Relaxed structures from a DFT study of these cases:
- cleavage on the (111) plane of ZrN (Fm-3m)
- the (111) surface of ZrN (Fm-3m)

They can include metastable forms, forms that only their symmetry keeps from distorting, and reference structures, such as a clean host or a free molecule. Many lattices were held, and may come from another functional. Learned potentials proposed many of the starting structures, and made any amorphous part.

A slab (6 N and 6 Zr atoms), relaxed in r2SCAN with the first 4 atoms held:
12
Lattice="3.2428 0 0 1.6214 2.8084 0 0 0 27.1" pbc="T T F"
Zr 0 0 11.546
N 3.243 1.872 12.869
Zr 1.621 0.936 14.193
N 0 0 15.517
Zr 1.621 0.936 6.287
N 0 0 7.572
Zr 3.243 1.872 8.846
N 1.621 0.936 10.202
Zr 3.243 1.872 16.844
N 1.621 0.936 18.051
Zr 0 0 19.728
N 3.243 1.872 20.488

A slab (6 N and 6 Zr atoms, net moment 0.7 μB), relaxed in r2SCAN with the first 4 atoms held:
12
Lattice="3.2428 0 0 1.6214 2.8084 0 0 0 27.1" pbc="T T F"
Zr 0 0 11.546
N 3.243 1.873 12.869
Zr 1.622 0.936 14.193
N 0 0 15.517
Zr 1.624 0.935 6.288
N 0.001 0 7.567
Zr 3.244 1.872 8.851
N 1.623 0.936 10.2
Zr 3.242 1.873 16.845
N 1.62 0.937 18.052
Zr 3.24 0.002 19.729
N 3.241 1.874 20.489

A slab (24 N and 24 Zr atoms, net moment 3.6 μB), relaxed in r2SCAN with the first 16 atoms held:
48
Lattice="6.4857 0 0 3.2428 5.6167 0 0 0 27.1" pbc="T T F"
Zr 0 0 11.546
Zr 3.243 0 11.546
Zr 1.621 2.808 11.546
Zr 4.864 2.808 11.546
N 3.243 1.872 12.869
N 6.486 1.872 12.869
N 4.864 4.681 12.869
N 8.107 4.681 12.869
Zr 1.621 0.936 14.193
Zr 4.864 0.936 14.193
Zr 3.243 3.744 14.193
Zr 6.486 3.744 14.193
N 0 0 15.517
N 3.243 0 15.517
N 1.621 2.808 15.517
N 4.864 2.808 15.517
Zr 1.621 0.936 6.275
Zr 4.864 0.936 6.275
Zr 3.243 3.744 6.275
Zr 6.486 3.744 6.275
N 0 0 7.569
N 3.243 0 7.569
N 1.621 2.808 7.569
N 4.864 2.808 7.569
Zr 3.243 1.872 8.849
Zr 6.486 1.872 8.849
Zr 4.864 4.681 8.849
Zr 8.107 4.681 8.849
N 1.621 0.936 10.194
N 4.864 0.936 10.194
N 3.243 3.744 10.194
N 6.486 3.744 10.194
Zr 3.243 1.872 16.849
Zr 6.486 1.872 16.849
Zr 4.864 4.681 16.849
Zr 8.107 4.681 16.849
N 1.621 0.936 18.055
N 4.864 0.936 18.055
N 3.243 3.744 18.055
N 6.486 3.744 18.055
Zr 0 0 19.731
Zr 3.243 0 19.731
Zr 1.621 2.808 19.731
Zr 4.864 2.808 19.731
N 3.243 1.872 20.492
N 6.486 1.872 20.492
N 4.864 4.681 20.492
N 8.107 4.681 20.492

A slab (12 N and 12 Zr atoms, net moment 1.5 μB), relaxed in r2SCAN with the first 8 atoms held:
24
Lattice="3.2428 0 0 0 5.6167 0 0 0 27.1" pbc="T T F"
Zr 0 0 11.546
Zr 1.621 2.808 11.546
N 0 1.872 12.869
N 1.621 4.681 12.869
Zr 1.621 0.936 14.193
Zr 0 3.744 14.193
N 0 0 15.517
N 1.621 2.808 15.517
Zr 1.621 0.932 6.276
Zr 0 3.741 6.276
N 1.621 2.807 7.566
N 0 5.616 7.566
Zr 0 1.872 8.846
Zr 1.621 4.681 8.846
N 1.621 0.936 10.195
N 0 3.744 10.195
Zr 0 1.872 16.847
Zr 1.621 4.68 16.847
N 1.621 0.935 18.052
N 0 3.744 18.052
Zr 1.621 2.807 19.729
Zr 0 5.616 19.729
N 0 1.871 20.49
N 1.621 4.68 20.49

A slab (12 N and 12 Zr atoms), relaxed in r2SCAN with the first 6 atoms held:
24
Lattice="3.2428 0 0 0 5.6167 0 0 0 28.4" pbc="T T F"
Zr 1.622 0.936 12.868
Zr 0.001 3.744 12.868
N 0.001 0 14.192
N 1.622 2.808 14.192
Zr 0.001 1.872 15.516
Zr 1.622 4.68 15.516
N 0.001 0.036 6.549
Zr 1.622 4.717 7.414
Zr 0.001 1.786 7.582
N 1.622 0.921 8.9
N 0.001 3.758 8.903
Zr 1.622 2.833 10.223
Zr 0.001 5.606 10.211
N 0.001 1.875 11.527
N 1.622 4.679 11.537
N 0.001 3.746 16.848
N 1.622 0.933 16.858
Zr 1.622 2.819 18.174
Zr 0.001 5.592 18.162
N 0.001 1.887 19.485
N 1.622 4.667 19.481
Zr 1.622 1.022 20.802
Zr 0.001 3.707 20.971
N 1.622 2.772 21.836

A slab (24 N and 24 Zr atoms, net moment 0.1 μB), relaxed in r2SCAN with the first 16 atoms held:
48
Lattice="6.4857 0 0 3.2428 5.6167 0 0 0 29.7" pbc="T T F"
N 3.243 1.872 12.869
N 6.486 1.872 12.869
N 4.864 4.68 12.869
N 8.107 4.68 12.869
Zr 1.621 0.936 14.193
Zr 4.864 0.936 14.193
Zr 3.243 3.744 14.193
Zr 6.486 3.744 14.193
N 0 0 15.517
N 3.243 0 15.517
N 1.621 2.808 15.517
N 4.864 2.808 15.517
Zr 3.243 1.872 16.841
Zr 6.486 1.872 16.841
Zr 4.864 4.68 16.841
Zr 8.107 4.68 16.841
Zr 1.621 0.936 6.562
N 0.133 0.077 7.644
N 3.109 0.077 7.644
N 1.621 2.654 7.644
Zr 8.107 4.68 8.69
Zr 3.242 1.872 8.966
Zr 6.486 1.872 8.966
Zr 4.864 4.681 8.966
N 1.621 0.936 10.243
N 4.864 0.872 10.186
N 3.188 3.776 10.186
N 6.541 3.776 10.186
Zr 4.864 2.808 11.515
Zr 8.107 2.83 11.529
Zr 6.505 5.605 11.529
Zr 9.709 5.605 11.529
N 1.621 0.936 18.161
N 4.864 0.903 18.163
N 3.215 3.761 18.163
N 6.514 3.761 18.163
Zr 4.864 2.808 19.374
Zr 0.007 0.004 19.547
Zr 3.236 0.004 19.547
Zr 1.621 2.8 19.547
N 3.304 1.907 20.824
N 6.425 1.907 20.824
N 4.864 4.61 20.824
N 8.107 4.68 20.792
Zr 4.864 1.037 22.046
Zr 3.331 3.693 22.046
Zr 6.398 3.693 22.046
N 4.864 2.808 23.129
